Relaxed structures from a DFT study of Ag at the coincidence interface of Ru(0001) with Ta-terminated WC-type TaN(0001)

They can include metastable forms and reference structures, such as a clean host or a free molecule. Learned potentials proposed many of the starting structures, and made any amorphous part.

A periodic cell (AgN39Ru95Ta52), relaxed in r2SCAN with the first 42 atoms held:
187
Lattice="10.8172 0 0 -5.4086 9.368 0 -5.4086 3.1227 23.8692" pbc="T T T"
Ru -0.046 1.542 0.071
Ru 8.016 1.461 0.108
Ru 2.66 1.69 0.108
Ru -1.348 3.868 0.1
Ru 1.404 4 0.096
Ru -2.651 6.147 0.096
Ru -0.004 6.244 0.089
Ru 5.537 6.213 0.108
Ru 2.725 6.268 0.1
Ru -4.056 8.632 0.071
Ru -1.39 8.596 0.1
Ru 1.235 8.585 0.096
Ru 4.089 8.559 0.071
Ru 5.303 1.584 0.248
Ru 6.787 3.802 0.248
Ru 4.124 3.978 0.248
N 0.848 2.87 20.222
N -6.237 6.509 20.219
N -3.352 7.193 20.222
N 2.492 8.669 20.222
N -5.413 9.367 20.196
N -2.526 10.082 20.219
N -7.475 11.509 20.219
N 3.747 3.616 20.254
N -4.156 4.309 20.254
N -1.231 5.017 20.259
N 1.672 5.795 20.259
N -0.453 7.92 20.259
N 0.396 10.807 20.254
Ta 5.404 3.121 21.706
Ta -2.441 3.787 21.707
Ta 0.52 4.522 21.709
Ta 3.342 5.363 21.707
Ta -4.619 5.99 21.709
Ta -1.757 6.651 21.709
Ta 1.225 7.559 21.709
Ta -6.657 8.221 21.673
Ta -3.798 8.862 21.673
Ta -0.914 9.583 21.707
Ta -8.734 10.367 21.709
Ta -5.783 11.017 21.673
Ta -2.886 11.743 21.709
Ru -1.377 2.308 2.247
Ru 0 4.68 2.219
Ru -1.354 7.031 2.221
Ru 1.359 7.03 2.22
Ru 4.102 7.023 2.25
Ru -5.407 9.369 2.236
Ru -2.722 9.41 2.248
Ru 6.757 2.301 2.329
Ru 1.323 2.353 2.26
Ru 4.023 2.372 2.318
Ru -2.69 4.666 2.267
Ru 2.717 4.706 2.27
Ru 5.452 4.703 2.318
Ru -4.033 7.05 2.258
Ru 2.715 9.339 2.258
Ru -0.02 9.368 2.267
Ru 0.008 6.248 4.342
Ru 8.124 1.543 4.38
Ru -0.002 1.562 4.368
Ru 2.692 1.574 4.379
Ru 5.403 1.559 4.403
Ru -1.345 3.899 4.368
Ru 1.352 3.912 4.361
Ru 4.064 3.917 4.411
Ru 6.778 3.9 4.405
Ru -2.688 6.253 4.358
Ru 2.719 6.253 4.364
Ru 5.432 6.262 4.378
Ru -4.047 8.601 4.367
Ru -1.352 8.593 4.361
Ru 1.358 8.582 4.367
Ru 4.07 8.582 4.367
Ru -1.348 2.34 6.523
Ru 1.348 2.345 6.536
Ru 4.057 2.344 6.535
Ru 6.778 2.346 6.541
Ru -2.692 4.706 6.517
Ru -0.007 4.681 6.504
Ru 2.714 4.678 6.528
Ru 5.419 4.701 6.532
Ru -4.037 7.047 6.537
Ru 1.381 7.027 6.506
Ru 4.086 7.028 6.532
Ru -1.34 7.051 6.504
Ru -5.398 9.374 6.532
Ru -2.696 9.39 6.533
Ru 0.022 9.37 6.52
Ru 2.727 9.353 6.528
Ru 8.133 1.523 8.628
Ru 5.421 1.566 8.618
Ru -1.387 3.905 8.623
Ru 1.328 3.899 8.613
Ru 6.773 3.936 8.625
Ru 2.754 6.218 8.616
Ru -2.676 6.297 8.617
Ru 0.02 6.256 8.565
Ru -1.33 8.637 8.62
Ru 1.406 8.576 8.642
Ru -0.012 1.557 8.65
Ru 2.692 1.588 8.661
Ru 4.074 3.896 8.676
Ru 5.459 6.265 8.658
Ru -4.037 8.625 8.658
Ru 4.093 8.574 8.655
Ru -0.087 4.745 10.655
Ru 1.405 6.912 10.665
Ru -1.225 7.117 10.677
Ru -1.36 2.37 10.811
Ru 1.272 2.396 10.803
Ru 4.071 2.362 10.849
Ag 6.792 2.381 10.85
Ru 2.676 4.606 10.76
Ru 5.387 4.705 10.828
Ru -2.689 4.821 10.793
Ru 4.133 6.951 10.807
Ru -3.948 7.098 10.814
Ru 0.084 9.349 10.768
Ru -5.4 9.371 10.843
Ru -2.641 9.45 10.822
Ru 2.748 9.232 10.865
Ta 2.5 2.358 13.081
Ta 5.358 3.119 13.104
Ta -2.474 3.784 13.076
Ta 0.512 4.521 13.07
Ta 3.314 5.37 13.074
Ta -4.633 5.996 13.078
Ta -1.775 6.646 13.082
Ta 1.191 7.545 13.081
Ta -6.666 8.207 13.098
Ta -3.804 8.855 13.091
Ta -0.911 9.583 13.084
Ta 2.081 10.31 13.109
Ta -5.799 11.005 13.09
N 3.738 3.613 14.534
N -4.172 4.31 14.538
N -1.245 5.011 14.521
N 1.652 5.79 14.528
N -0.467 7.907 14.535
N 0.373 10.799 14.546
N -2.07 2.133 14.562
N 0.837 2.862 14.557
N 4.564 6.506 14.566
N -3.365 7.189 14.562
N 2.479 8.667 14.565
N -5.424 9.357 14.58
N -2.539 10.072 14.565
Ta 0.41 4.56 15.949
Ta 2.486 2.402 15.959
Ta 5.396 3.118 15.96
Ta -2.503 3.827 15.954
Ta 3.317 5.29 15.956
Ta -4.587 5.994 15.959
Ta -1.68 6.709 15.953
Ta 1.225 7.445 15.955
Ta -6.673 8.164 15.967
Ta -3.761 8.877 15.963
Ta -0.859 9.6 15.959
Ta 2.059 10.325 15.964
Ta -5.832 11.043 15.961
N 0.828 2.887 17.391
N 3.736 3.607 17.395
N -4.166 4.314 17.395
N -1.252 5.035 17.392
N 1.652 5.767 17.393
N -6.25 6.479 17.393
N -3.336 7.191 17.393
N -0.434 7.918 17.395
N 2.474 8.645 17.395
N -5.419 9.364 17.39
N -2.508 10.086 17.393
N 0.397 10.804 17.397
N -7.501 11.525 17.392
Ta 5.401 3.12 18.835
Ta -2.496 3.833 18.829
Ta 0.417 4.565 18.832
Ta 3.323 5.291 18.83
Ta -4.58 5.996 18.828
Ta -1.672 6.712 18.834
Ta 1.232 7.448 18.834
Ta -6.668 8.167 18.816
Ta -3.753 8.88 18.816
Ta -0.85 9.602 18.831
Ta -8.752 10.326 18.829
Ta -5.828 11.048 18.815
Ta -2.916 11.774 18.827

A periodic cell (AgN39Ru95Ta52), relaxed in r2SCAN with the first 42 atoms held:
187
Lattice="10.8172 0 0 -5.4086 9.368 0 -5.4086 3.1227 23.8692" pbc="T T T"
Ru -0.046 1.542 0.071
Ru 8.016 1.461 0.108
Ru 2.66 1.69 0.108
Ru -1.348 3.868 0.1
Ru 1.404 4 0.096
Ru -2.651 6.147 0.096
Ru -0.004 6.244 0.089
Ru 5.537 6.213 0.108
Ru 2.725 6.268 0.1
Ru -4.056 8.632 0.071
Ru -1.39 8.596 0.1
Ru 1.235 8.585 0.096
Ru 4.089 8.559 0.071
Ru 5.303 1.584 0.248
Ru 6.787 3.802 0.248
Ru 4.124 3.978 0.248
N 0.848 2.87 20.222
N -6.237 6.509 20.219
N -3.352 7.193 20.222
N 2.492 8.669 20.222
N -5.413 9.367 20.196
N -2.526 10.082 20.219
N -7.475 11.509 20.219
N 3.747 3.616 20.254
N -4.156 4.309 20.254
N -1.231 5.017 20.259
N 1.672 5.795 20.259
N -0.453 7.92 20.259
N 0.396 10.807 20.254
Ta 5.404 3.121 21.706
Ta -2.441 3.787 21.707
Ta 0.52 4.522 21.709
Ta 3.342 5.363 21.707
Ta -4.619 5.99 21.709
Ta -1.757 6.651 21.709
Ta 1.225 7.559 21.709
Ta -6.657 8.221 21.673
Ta -3.798 8.862 21.673
Ta -0.914 9.583 21.707
Ta -8.734 10.367 21.709
Ta -5.783 11.017 21.673
Ta -2.886 11.743 21.709
Ru -1.382 2.305 2.249
Ru -0.005 4.677 2.217
Ru -1.361 7.028 2.218
Ru 1.354 7.026 2.217
Ru 4.097 7.021 2.248
Ru -5.413 9.366 2.248
Ru -2.727 9.407 2.248
Ru 1.317 2.35 2.256
Ru 6.751 2.297 2.321
Ru 4.017 2.368 2.321
Ru -2.696 4.663 2.269
Ru 2.711 4.702 2.269
Ru 5.446 4.701 2.322
Ru -4.039 7.046 2.257
Ru 2.708 9.336 2.257
Ru -0.026 9.366 2.269
Ru -0.004 6.243 4.338
Ru 8.109 1.54 4.387
Ru -0.014 1.56 4.367
Ru 2.683 1.57 4.387
Ru 5.394 1.557 4.409
Ru -1.358 3.894 4.36
Ru 1.343 3.907 4.357
Ru 4.057 3.913 4.409
Ru 6.764 3.892 4.41
Ru -2.7 6.245 4.357
Ru 2.708 6.246 4.36
Ru 5.422 6.255 4.388
Ru -4.055 8.595 4.367
Ru -1.361 8.59 4.358
Ru 1.346 8.577 4.357
Ru 4.058 8.577 4.367
Ru -1.371 2.337 6.523
Ru 1.337 2.341 6.524
Ru -2.713 4.693 6.524
Ru -0.021 4.673 6.498
Ru 2.694 4.673 6.524
Ru -4.053 7.035 6.524
Ru -1.354 7.045 6.498
Ru 1.366 7.013 6.499
Ru 4.064 7.012 6.524
Ru -5.413 9.367 6.52
Ru -2.703 9.382 6.523
Ru 0.008 9.366 6.523
Ru 2.706 9.355 6.524
Ru 4.044 2.334 6.553
Ru 6.767 2.335 6.552
Ru 5.405 4.693 6.552
Ru -0.035 1.559 8.611
Ru -1.399 3.894 8.615
Ru 1.311 3.89 8.613
Ru -0.003 6.242 8.56
Ru 2.729 6.209 8.615
Ru -2.699 6.282 8.611
Ru -4.044 8.614 8.61
Ru -1.339 8.627 8.615
Ru 1.377 8.558 8.611
Ru 4.07 8.559 8.609
Ru 8.117 1.524 8.686
Ru 2.667 1.57 8.685
Ru 5.414 1.558 8.663
Ru 4.048 3.894 8.663
Ru 6.753 3.909 8.662
Ru 5.432 6.266 8.685
Ru -0.119 4.73 10.666
Ru 1.365 6.901 10.665
Ru -1.256 7.098 10.664
Ru -1.456 2.397 10.85
Ru 1.262 2.417 10.807
Ru 4.089 2.351 10.814
Ru 6.729 2.366 10.814
Ru 2.651 4.596 10.77
Ru 5.398 4.645 10.814
Ru -2.755 4.77 10.769
Ru -3.948 7.06 10.805
Ru 2.679 9.25 10.807
Ru 0.097 9.362 10.772
Ru 4.056 6.908 10.852
Ag -5.411 9.366 10.888
Ru -2.607 9.425 10.852
Ta 2.517 2.363 13.071
Ta 5.405 3.122 13.097
Ta -2.44 3.794 13.08
Ta 0.529 4.528 13.077
Ta 3.336 5.358 13.08
Ta -4.626 6.001 13.071
Ta -1.756 6.641 13.076
Ta 1.216 7.563 13.076
Ta -6.674 8.21 13.114
Ta -3.781 8.852 13.114
Ta -0.907 9.581 13.081
Ta 2.097 10.368 13.069
Ta -5.782 11.037 13.114
N 3.746 3.614 14.533
N -4.157 4.311 14.533
N -1.226 5.022 14.529
N 1.666 5.797 14.529
N -0.451 7.914 14.529
N 0.399 10.807 14.533
N -2.059 2.147 14.562
N 0.849 2.87 14.563
N 4.572 6.513 14.563
N -3.353 7.192 14.563
N 2.491 8.67 14.563
N -5.412 9.367 14.594
N -2.525 10.072 14.562
Ta 2.496 2.406 15.958
Ta 5.405 3.121 15.956
Ta -2.494 3.835 15.956
Ta 0.421 4.568 15.953
Ta 3.327 5.293 15.957
Ta -4.578 5.998 15.958
Ta -1.669 6.714 15.953
Ta 1.235 7.45 15.953
Ta -6.664 8.171 15.969
Ta -3.751 8.88 15.969
Ta -0.846 9.604 15.956
Ta 2.07 10.328 15.958
Ta -5.822 11.049 15.969
N 0.836 2.89 17.393
N 3.744 3.609 17.394
N -4.16 4.316 17.394
N -1.245 5.039 17.393
N 1.66 5.772 17.394
N -6.243 6.483 17.393
N -3.329 7.194 17.393
N -0.427 7.922 17.394
N 2.481 8.649 17.393
N -5.413 9.367 17.394
N -2.5 10.089 17.393
N 0.405 10.807 17.394
N -7.495 11.528 17.392
Ta 5.405 3.121 18.834
Ta -2.493 3.835 18.83
Ta 0.421 4.567 18.834
Ta 3.327 5.293 18.83
Ta -4.577 5.997 18.827
Ta -1.668 6.714 18.834
Ta 1.235 7.45 18.834
Ta -6.664 8.169 18.817
Ta -3.749 8.881 18.818
Ta -0.846 9.604 18.83
Ta -8.748 10.327 18.827
Ta -5.824 11.05 18.817
Ta -2.913 11.775 18.827

A periodic cell (AgN39Ru95Ta52), relaxed in r2SCAN with the first 42 atoms held:
187
Lattice="10.8172 0 0 -5.4086 9.368 0 -5.4086 3.1227 23.8692" pbc="T T T"
Ru -0.046 1.542 0.071
Ru 8.016 1.461 0.108
Ru 2.66 1.69 0.108
Ru -1.348 3.868 0.1
Ru 1.404 4 0.096
Ru -2.651 6.147 0.096
Ru -0.004 6.244 0.089
Ru 5.537 6.213 0.108
Ru 2.725 6.268 0.1
Ru -4.056 8.632 0.071
Ru -1.39 8.596 0.1
Ru 1.235 8.585 0.096
Ru 4.089 8.559 0.071
Ru 5.303 1.584 0.248
Ru 6.787 3.802 0.248
Ru 4.124 3.978 0.248
N 0.848 2.87 20.222
N -6.237 6.509 20.219
N -3.352 7.193 20.222
N 2.492 8.669 20.222
N -5.413 9.367 20.196
N -2.526 10.082 20.219
N -7.475 11.509 20.219
N 3.747 3.616 20.254
N -4.156 4.309 20.254
N -1.231 5.017 20.259
N 1.672 5.795 20.259
N -0.453 7.92 20.259
N 0.396 10.807 20.254
Ta 5.404 3.121 21.706
Ta -2.441 3.787 21.707
Ta 0.52 4.522 21.709
Ta 3.342 5.363 21.707
Ta -4.619 5.99 21.709
Ta -1.757 6.651 21.709
Ta 1.225 7.559 21.709
Ta -6.657 8.221 21.673
Ta -3.798 8.862 21.673
Ta -0.914 9.583 21.707
Ta -8.734 10.367 21.709
Ta -5.783 11.017 21.673
Ta -2.886 11.743 21.709
Ru -1.379 2.304 2.247
Ru -0.003 4.678 2.217
Ru -1.358 7.029 2.22
Ru 1.356 7.026 2.217
Ru -5.409 9.366 2.233
Ru 1.321 2.349 2.26
Ru 6.753 2.297 2.32
Ru 4.021 2.37 2.322
Ru -2.692 4.663 2.266
Ru 2.713 4.703 2.267
Ru 5.448 4.7 2.319
Ru -4.036 7.048 2.259
Ru 4.099 7.021 2.26
Ru 2.711 9.335 2.259
Ru -2.724 9.407 2.25
Ru -0.024 9.366 2.27
Ru 0 6.244 4.34
Ru 8.116 1.54 4.38
Ru -0.007 1.558 4.365
Ru 2.689 1.568 4.383
Ru 5.4 1.555 4.407
Ru -1.351 3.893 4.359
Ru 1.347 3.906 4.357
Ru 4.062 3.912 4.414
Ru 6.772 3.892 4.404
Ru -2.692 6.247 4.357
Ru 2.712 6.248 4.361
Ru 5.429 6.256 4.378
Ru -4.048 8.599 4.375
Ru -1.358 8.591 4.366
Ru 1.351 8.578 4.364
Ru 4.065 8.581 4.369
Ru -1.36 2.331 6.53
Ru 1.34 2.338 6.533
Ru 6.771 2.337 6.543
Ru -2.703 4.695 6.518
Ru -0.01 4.674 6.499
Ru 2.698 4.669 6.517
Ru 5.417 4.683 6.53
Ru -4.034 7.042 6.524
Ru -1.344 7.043 6.505
Ru 1.37 7.017 6.495
Ru 4.074 7.017 6.524
Ru -5.399 9.37 6.521
Ru -2.704 9.381 6.541
Ru 0.022 9.364 6.533
Ru 2.714 9.357 6.53
Ru 4.056 2.342 6.553
Ru -0.019 1.549 8.649
Ru -1.389 3.896 8.614
Ru 1.318 3.886 8.612
Ru 0.011 6.246 8.567
Ru 2.732 6.197 8.585
Ru 5.466 6.25 8.598
Ru -2.688 6.29 8.62
Ru -1.327 8.626 8.623
Ru 1.406 8.552 8.636
Ru 4.096 8.572 8.607
Ru 8.118 1.529 8.659
Ru 2.685 1.582 8.666
Ru 5.427 1.556 8.66
Ru 4.062 3.906 8.684
Ru 6.762 3.908 8.658
Ru -4.053 8.61 8.674
Ru -0.097 4.717 10.661
Ru 1.376 6.89 10.685
Ru -1.236 7.108 10.673
Ru -1.422 2.348 10.803
Ru 4.117 2.345 10.816
Ru 1.234 2.394 10.815
Ru 6.747 2.359 10.803
Ru 2.64 4.536 10.801
Ru 5.452 4.583 10.839
Ru -2.74 4.764 10.754
Ag 4.14 6.917 10.837
Ru 2.734 9.29 10.834
Ru -2.644 9.441 10.813
Ru 0.114 9.364 10.773
Ru -3.876 7.115 10.876
Ru -5.384 9.4 10.854
Ta 2.514 2.368 13.076
Ta 5.391 3.12 13.101
Ta -2.448 3.794 13.074
Ta 0.515 4.533 13.08
Ta 3.317 5.355 13.091
Ta -4.622 5.979 13.078
Ta -1.764 6.642 13.082
Ta 1.204 7.559 13.079
Ta -6.679 8.259 13.115
Ta -3.802 8.856 13.097
Ta -0.922 9.576 13.077
Ta 2.073 10.372 13.078
Ta -5.783 11.026 13.094
N 3.735 3.617 14.535
N -4.163 4.308 14.538
N -1.236 5.02 14.532
N 1.656 5.798 14.532
N -0.463 7.914 14.535
N 0.39 10.805 14.539
N -2.068 2.147 14.563
N 0.846 2.868 14.56
N 4.577 6.508 14.571
N -3.359 7.191 14.563
N 2.487 8.678 14.559
N -5.423 9.368 14.577
N -2.53 10.076 14.564
Ta 2.49 2.405 15.958
Ta 5.399 3.12 15.959
Ta -2.498 3.833 15.955
Ta 0.415 4.566 15.953
Ta 3.323 5.296 15.958
Ta -4.583 5.997 15.959
Ta -1.675 6.715 15.955
Ta 1.231 7.451 15.955
Ta -6.669 8.169 15.964
Ta -3.756 8.881 15.964
Ta -0.852 9.604 15.956
Ta 2.064 10.33 15.959
Ta -5.828 11.05 15.964
N 0.832 2.89 17.392
N 3.739 3.609 17.395
N -4.164 4.316 17.395
N -1.249 5.038 17.395
N 1.656 5.772 17.394
N -6.247 6.484 17.394
N -3.333 7.194 17.393
N -0.431 7.922 17.395
N 2.478 8.649 17.393
N -5.417 9.367 17.39
N -2.504 10.089 17.392
N 0.401 10.807 17.395
N -7.498 11.528 17.392
Ta 5.403 3.121 18.834
Ta -2.495 3.835 18.83
Ta 0.419 4.567 18.834
Ta 3.324 5.293 18.831
Ta -4.579 5.997 18.828
Ta -1.67 6.714 18.834
Ta 1.233 7.45 18.834
Ta -6.666 8.169 18.817
Ta -3.752 8.882 18.816
Ta -0.848 9.604 18.83
Ta -8.75 10.327 18.828
Ta -5.826 11.049 18.816
Ta -2.915 11.775 18.828

A periodic cell (AgN39Ru95Ta52), relaxed in r2SCAN with the first 42 atoms held:
187
Lattice="10.8172 0 0 -5.4086 9.368 0 -5.4086 3.1227 23.8692" pbc="T T T"
Ru -0.046 1.542 0.071
Ru 8.016 1.461 0.108
Ru 2.66 1.69 0.108
Ru -1.348 3.868 0.1
Ru 1.404 4 0.096
Ru -2.651 6.147 0.096
Ru -0.004 6.244 0.089
Ru 5.537 6.213 0.108
Ru 2.725 6.268 0.1
Ru -4.056 8.632 0.071
Ru -1.39 8.596 0.1
Ru 1.235 8.585 0.096
Ru 4.089 8.559 0.071
Ru 5.303 1.584 0.248
Ru 6.787 3.802 0.248
Ru 4.124 3.978 0.248
N 0.848 2.87 20.222
N -6.237 6.509 20.219
N -3.352 7.193 20.222
N 2.492 8.669 20.222
N -5.413 9.367 20.196
N -2.526 10.082 20.219
N -7.475 11.509 20.219
N 3.747 3.616 20.254
N -4.156 4.309 20.254
N -1.231 5.017 20.259
N 1.672 5.795 20.259
N -0.453 7.92 20.259
N 0.396 10.807 20.254
Ta 5.404 3.121 21.706
Ta -2.441 3.787 21.707
Ta 0.52 4.522 21.709
Ta 3.342 5.363 21.707
Ta -4.619 5.99 21.709
Ta -1.757 6.651 21.709
Ta 1.225 7.559 21.709
Ta -6.657 8.221 21.673
Ta -3.798 8.862 21.673
Ta -0.914 9.583 21.707
Ta -8.734 10.367 21.709
Ta -5.783 11.017 21.673
Ta -2.886 11.743 21.709
Ru -1.386 2.3 2.246
Ru -0.008 4.673 2.219
Ru -1.363 7.024 2.217
Ru 1.351 7.023 2.22
Ru 4.093 7.018 2.247
Ru -5.417 9.363 2.236
Ru -2.73 9.404 2.249
Ru 1.314 2.345 2.261
Ru 6.748 2.293 2.318
Ru 4.014 2.365 2.32
Ru -2.698 4.66 2.267
Ru 2.708 4.7 2.271
Ru 5.441 4.697 2.321
Ru -4.042 7.043 2.257
Ru 2.705 9.333 2.271
Ru -0.03 9.361 2.265
Ru -0.011 6.234 4.335
Ru 8.104 1.534 4.379
Ru -0.02 1.552 4.372
Ru 2.676 1.563 4.383
Ru 5.386 1.551 4.41
Ru -1.362 3.885 4.358
Ru 1.337 3.9 4.364
Ru 4.046 3.906 4.41
Ru 6.756 3.887 4.404
Ru -2.708 6.24 4.356
Ru 2.704 6.239 4.371
Ru 5.414 6.249 4.379
Ru -4.062 8.589 4.366
Ru -1.372 8.584 4.361
Ru 1.338 8.569 4.357
Ru 4.055 8.57 4.37
Ru -1.375 2.32 6.526
Ru 1.319 2.326 6.543
Ru 4.039 2.324 6.55
Ru 6.75 2.331 6.536
Ru -2.725 4.683 6.516
Ru -0.032 4.661 6.498
Ru 2.683 4.672 6.538
Ru 5.394 4.679 6.544
Ru -4.064 7.031 6.531
Ru -1.363 7.027 6.493
Ru 1.352 6.997 6.495
Ru 4.056 7.001 6.527
Ru 2.697 9.342 6.529
Ru -5.418 9.36 6.521
Ru -2.723 9.372 6.532
Ru -0.005 9.356 6.512
Ru 8.086 1.523 8.626
Ru -1.415 3.879 8.603
Ru 1.296 3.872 8.624
Ru -0.018 6.225 8.558
Ru -2.715 6.271 8.612
Ru 1.355 8.529 8.577
Ru 4.074 8.544 8.617
Ru -1.354 8.61 8.603
Ru -0.054 1.531 8.666
Ru 5.414 1.544 8.67
Ru 2.663 1.565 8.667
Ru 4.035 3.876 8.66
Ru 6.734 3.896 8.656
Ru 2.718 6.219 8.661
Ru 5.423 6.241 8.664
Ru -4.072 8.604 8.652
Ru -1.282 7.077 10.641
Ru -0.146 4.694 10.653
Ru 1.305 6.796 10.744
Ru 0.018 9.336 10.748
Ru 4.088 2.323 10.812
Ru -1.441 2.365 10.816
Ru 1.234 2.368 10.826
Ru 2.657 4.577 10.765
Ru 5.368 4.617 10.813
Ru -2.775 4.737 10.753
Ru 4.129 6.872 10.847
Ru -3.973 7.072 10.811
Ru -2.662 9.406 10.802
Ru 6.708 2.369 10.852
Ag 2.713 9.204 10.857
Ru -5.379 9.356 10.874
Ta 2.523 2.382 13.074
Ta 5.417 3.134 13.102
Ta -2.428 3.808 13.08
Ta 0.535 4.549 13.069
Ta 3.335 5.364 13.081
Ta -4.616 6.003 13.075
Ta -1.733 6.657 13.069
Ta 1.24 7.584 13.098
Ta -6.638 8.207 13.103
Ta -3.787 8.865 13.092
Ta -0.894 9.598 13.071
Ta 2.082 10.426 13.116
Ta -5.776 11.024 13.088
N 3.752 3.624 14.538
N -4.149 4.321 14.539
N -1.217 5.033 14.529
N 1.673 5.807 14.534
N -0.442 7.927 14.525
N 0.415 10.824 14.543
N -2.058 2.159 14.57
N 0.856 2.88 14.555
N 4.583 6.517 14.565
N -3.347 7.196 14.554
N 2.502 8.676 14.578
N -5.405 9.374 14.576
N -2.519 10.085 14.561
Ta -1.663 6.723 15.949
Ta 2.501 2.412 15.956
Ta 5.409 3.13 15.962
Ta -2.487 3.844 15.958
Ta 0.426 4.574 15.95
Ta 3.333 5.3 15.958
Ta -4.571 6.004 15.958
Ta 1.243 7.459 15.96
Ta -6.658 8.177 15.967
Ta -3.745 8.887 15.961
Ta -0.843 9.613 15.956
Ta 2.078 10.335 15.966
Ta -5.817 11.056 15.963
N 0.839 2.895 17.391
N 3.746 3.613 17.395
N -4.156 4.322 17.396
N -1.24 5.045 17.393
N 1.664 5.776 17.394
N -6.239 6.488 17.393
N -3.324 7.199 17.391
N -0.424 7.928 17.393
N 2.487 8.654 17.397
N -5.408 9.372 17.389
N -2.497 10.094 17.391
N 0.408 10.812 17.398
N -7.489 11.534 17.394
Ta 5.406 3.124 18.835
Ta -2.49 3.838 18.831
Ta 0.423 4.57 18.833
Ta 3.328 5.295 18.83
Ta -4.575 6 18.827
Ta -1.666 6.717 18.833
Ta 1.237 7.452 18.835
Ta -6.662 8.171 18.817
Ta -3.747 8.884 18.815
Ta -0.844 9.607 18.83
Ta -8.746 10.33 18.83
Ta -5.822 11.052 18.816
Ta -2.911 11.778 18.827
